DFT results

[r²SCAN+rVV10] Rb₄Re₆S₁₃ in C2/c, #15: electron effective mass along a direction 11° from [101̄] = 1.2 m₀, effective mass of electrons along the crystallographic b axis = 2.5 m₀, electron effective mass along a direction 10° from [101] = 2.9 m₀
[r²SCAN+rVV10] Rb3NaCu2P2 in Pm: effective mass of electrons along the crystallographic b axis = 0.23 m₀, electron effective mass along a direction 3° from [101̄] = 0.71 m₀, electron effective mass along [101] = 1.1 m₀
[DFT-r2SCAN] CeO₅Pu in C2/c, #15: effective mass of electrons along the crystallographic b axis = 4.9 m₀, electron effective mass along a direction 4° from [101̄] = 28 m₀, electron effective mass along a direction 7° from [101] = 38 m₀
[r²SCAN+U+rVV10] F₁₂NiV₂ in P1̄, #2: electron effective mass along a direction 10° from [111] = 20 m₀, effective mass of conduction electrons along a direction inclined 11° to the reciprocal lattice vector a* = 24 m₀, electron effective mass along a direction 23° from [011̄] = 36 m₀
[r²SCAN+rVV10] AgBi2F12 in P-1: electron effective mass at 3° from the b axis = 14 m₀, effective mass of conduction electrons along a direction inclined 10° to the reciprocal lattice vector a* = 47 m₀
[r²SCAN+rVV10] CH₃O₃PPb in R3̄, #148: ab-plane effective electron mass = 1.4 m₀, effective mass of electrons along the crystallographic c axis = 1.9 m₀
[r²SCAN+U+rVV10] Tl3Fe2Cl9 in P-3m1: ab-plane effective electron mass = 4.2 m₀, effective mass of electrons along the crystallographic c axis = 22 m₀
[DFT-r2SCAN] KO₆RhSr₃ in R3̄c, #167: ab-plane effective electron mass = 7.5 m₀, effective mass of electrons along the crystallographic c axis = 18 m₀
[r²SCAN+U] CeCsNb₂O₇ in P4/mmm, #123: ab-plane effective electron mass = 0.38 m₀
[r²SCAN+rVV10] CsBBr3 in Pnnm: effective mass of electrons along the crystallographic c axis = 0.43 m₀, effective mass of electrons along the crystallographic b axis = 0.62 m₀, electron m* (∥ a) = 0.81 m₀
[DFT-r2SCAN] YNbON2 in Pmc21: effective mass of electrons along the crystallographic c axis = 0.68 m₀, electron m* (∥ a) = 1.0 m₀, effective mass of electrons along the crystallographic b axis = 9.7 m₀
[r²SCAN+rVV10] ordered In₀.₇₅Al₀.₂₅Sb in I4̄2m, #121: ab-plane effective electron mass = 0.044 m₀, effective mass of electrons along the crystallographic c axis = 0.049 m₀
[r²SCAN+U] CoInF5 in C2/c: effective electron mass at 4° to the c direction = 0.51 m₀, effective mass of conduction electrons along a direction inclined 4° to the reciprocal lattice vector a* = 0.52 m₀, effective mass of electrons along the crystallographic b axis = 0.55 m₀
[r²SCAN+rVV10] IScTe in Pmmn, #59: electron m* (∥ a) = 0.73 m₀, effective mass of electrons along the crystallographic b axis = 0.84 m₀, effective mass of electrons along the crystallographic c axis = 1.8 m₀
[r²SCAN+U] CaCrO₃ in P1̄, #2: electron effective mass along a direction 5° from [11̄0] = 2.7 m₀, electron effective mass along a direction 6° from [110] = 7.6 m₀, electron mass 4° off the ab-plane normal = 40 m₀
[DFT-r2SCAN] Na3PbIn3O8 in R-3m: ab-plane effective electron mass = 0.31 m₀, effective mass of electrons along the crystallographic c axis = 0.43 m₀